First-principles data

## 4H-SiC in P6_3mc, no. 186, Ga_Si–C_i, minimum-energy configuration at every charge state
DD-r2SCAN results
remark: not checked against measurements
lowest principal value of the elastic dipole (positive if it expands the crystal) (charge -1, Fermi level at the valence band top): 13.4 eV
middle principal value of the elastic dipole (positive if it expands the crystal) (charge -1, Fermi level at the valence band top): 22.1 eV
highest principal value of the elastic dipole (positive if it expands the crystal) (charge -1, Fermi level at the valence band top): 31.1 eV